Within r2SCAN+rVV10, Sr2N (strontium subnitride) (R-3m, No. 166) is found to have a mean atomic volume of 29.3 Å³ per atom.
Within r2SCAN, Pt2MnSi (Pmmm, No. 47) is found to have a mean atomic volume of 14.6 Å³ per atom.
HoFe3B2 (P6/mmm) (double counting: fixed, bands: r2scan, kelvin: 600, wavelength: 5000) was studied in r2SCAN+DMFT at 600 K with a fixed double counting (remark: 4f levels left out), where its calculated paramagnetic-state gap in the dynamical mean-field theory calculation of optical properties equals 0.0 eV, its DMFT-calculated reflectivity R at λ = 5000 nm equals 86 %, its DMFT absorption coefficient at 5000 nm equals 33.0 per μm, its ∫σ_DMFT(ω)dω/∫σ_band(ω)dω for ħω below 0.5 eV equals 93 %, its solar-weighted absorptance of a smooth, flat surface from dynamical mean-field theory equals 42.8 % and its DMFT luminous transmittance of a 10 nm thick metallic film equals 24 %.
Within phonons alone in r2SCAN, at 300 K, Dy2CuS (Cmcm, No. 63) is found to have an electron MFP at 300 K (r²SCAN, incl. SOC correction if any) of 5.9 nm and an intrinsic (phonon-limited) resistivity ρ at 300 K of 36.46 uOhm cm.
Within vdW-DF3-opt2, Sn3Te4 (R-3m, No. 166) is found to have a mean atomic volume of 32.0 Å³ per atom.
Within r2SCAN+rVV10, Th4SiBi3 (P2/c, No. 13) is found to have a compression modulus of 80 GPa.
The (131) surface of Hf5NbN6 (C2/m) was studied in r2SCAN, where its surface energy equals 1.59 J m-2.
a (010)-oriented CuHgInTe3 surface (Cm, No. 8) was studied in r2SCAN, where its surface energy equals 0.27 J m-2.
Within r2SCAN, for the best-conducting or the mean polarisation, Rh5Cu (P-3m1, No. 164) (wavelength: 800, thickness: 10) is found to have an energy of the lowest-lying plasmon mode for the most conducting or the mean polarization of 9.44 eV.
CaAl2(PO4)2F2 (C2, No. 5) was studied in r2SCAN+U, where its elastic shear modulus equals 61 GPa and its E equals 155 GPa.
Sc(TeO3)F (Pnna, No. 52) was studied in Boltzmann equation in r2SCAN, where its off-diagonal share of the lattice thermal conductivity at 300 K from r2SCAN Boltzmann transport equals 26.85 %, its r2SCAN Boltzmann-transport lattice thermal conductivity anisotropy (highest/lowest direction) at 300 K equals 1.49, its minimum over directions of the lattice thermal conductivity κl at 300 K from r2SCAN Boltzmann transport equals 1.94 W/(m·K), its mean relative spectral width of the phonon modes at 300 K from Boltzmann transport theory at the r²SCAN level equals 2.84 % and its average lattice thermal conductivity at 300 K (r2SCAN) equals 2.45 W/(m·K).
Within r2SCAN, from the optical spectrum, CaCu3Ga2 (Cmmm, No. 65) is found to have an intraband plasma frequency of 6.29 eV.
Zn2SeS (P-4m2, No. 115) was studied in a fit to the RPA's screening (on r2SCAN's bands), where its screening wavenumber equals 1.25 Å⁻¹.
MnNiSi2 (P2_1, No. 4) was studied in r2SCAN, where its formation energy per atom equals -0.39 eV atom⁻¹.
Within r2SCAN, Gd2Mo4O15 (P-1, No. 2) is found to have an elastic shear modulus of 33 GPa and an E of 84 GPa.
Within r2SCAN, Nb2As4O11 (P-1, No. 2) is found to have a mean atomic volume of 14.8 Å³ per atom.